## amorphous SiO$_2$ with a surface OH density of 4.1 nm⁻², etch step (*O)SiF3 + SF4(g) → *OSF3 + SiF4(g) (SF4 breaking the last Si-O back bond; once the site has reacted with 2 HF), at the Si that starts bonded to F at 1.56, F at 1.57, F at 1.57 and O at 1.60 Å, whose 1.60 Å bond breaks, 1.45 nm² cell
r2SCAN+rVV10 results
remark: one patch of a glass that a learned potential made; one site of one small amorphous model; the surface is metastable, as it has a lower form
ΔE$_{ZPE}$, adsorbed reactant to TS: 0.00 eV
zero-point energy correction to the TS energy with respect to the isolated reactants: 0.01 eV
ZPE correction to the reactant adsorption energy: 0.01 eV
ZPVE term in ΔE$_r$ (sep. reactants → sep. products): -0.01 eV

## orthorhombic ZrSi (Cmcm, No. 63), Zr self-interstitial
RPBE results
remark: the same calculation in r2SCAN missed its lab check on diffusion in compounds; its lowest form is Zr on Si's site plus Si interstitial; a lower path may exist
E$_m$ (∥ a): 1.51 eV
diffusion activation energy Q along the a axis, defect formation plus migration, stoichiometric composition at 300 °C: 9.14 eV
activation energy for a-axis migration, measured from the lowest-lying metastable configuration on the path: 0.48 eV
migration energy E$_m$ (∥ b): 1.57 eV
activation energy for diffusion along b (formation + migration), stoichiometric crystal at 300 °C: 9.20 eV
diffusion barrier along [010] with the lowest metastable state along the pathway as the energy zero: 0.54 eV

## gas-phase reaction HN(CH3)2 + Si(NH2)4 → NH3 + Si(NH2)3(N(CH3)2), second reactant: a molecular model of an amino group; surface modeled: silicon nitride
r2SCAN-D4//ωB97X-D3(BJ) results
remark: not checked against measurements
298 K reaction enthalpy: 3.0 kJ/mol

## bare W(110) surface, SiH2I2 adsorbed on a full inhibitor layer of butanethiol (bound by BuSH → C4H9* + S* + ½ H2; 2.7 per nm²), less one molecule per cell,, 1.48 nm² cell, gas at 10 Pa
transition-state theory on rev-vdW-DF2//r2SCAN+rVV10 results
remark: not checked against measurements; with estimated vibrations
log10(θ) at adsorption-desorption equilibrium for the intact molecule, 400 °C, reactions ignored: 0.0

## bixbyite In2O3 (Ia-3), Fe migration by the interstitial mechanism, path: the lowest for long-range travel, charge +2
r2SCAN meta-GGA results
remark: not checked against measurements
E$_m$: 0.65 eV

## gaseous SnF4(py), name: tetrafluoro(pyridine)tin
ωB97M-V//ωB97X-D3(BJ) results
cation total energy change from the neutral's equilibrium geometry to its own (a weakly bound complex of fragments): -0.65 eV
E(anion, optimized) − E(anion, neutral geometry): -0.62 eV

## non-crystalline Si$_4$O$_5$N$_2$, one N2 molecule, at one cell's bottleneck, in a ring of 6 Si, 3 N and 3 O atoms, centred 1.89 Å from the nearest atom of the undisturbed glass, closest contact N to O 2.50 Å
r2SCAN+rVV10 results
remark: not checked against measurements; a learned potential made the glass
gas permeation barrier, taken as the maximum insertion energy along the easiest path through the glass with respect to the free gas: 1.42 eV
migration energy E$_m$ (deepest site to the peak of the lowest-barrier path across the glass): 1.72 eV
ΔZPE (permeation barrier): 0.06 eV

## perovskite SrTiO$_3$:Hf (1 Hf_Ti per 4 f.u.), (001) film at 0% biaxial strain, space group P1, pseudocubic axes a ≤ b
DFT (PBEsol) results
remark: the same calculation in r2SCAN+rVV10 missed its lab check; for one orientation of the dopants; the cell is polar, so this may be a frozen ferroelectric's response; r2SCAN+rVV10 missed a lab check of how strain shifts anatase's soft mode; omits the quantum motion that keeps real SrTiO3 non-polar
ω$_{soft}$ (E ∥ a): 89 cm^-1
soft-mode frequency along the b axis: 93 cm^-1
soft-mode frequency ω$_s$ in the c direction: 52 cm^-1
proportion of the ionic dielectric response along a arising from the soft phonon: 0.11
soft-mode dielectric strength normalised to the sum over all polar phonons (E ∥ b): 0.13
soft-mode fraction of the ionic dielectric tensor component ε$_{ion}$,cc: 0.10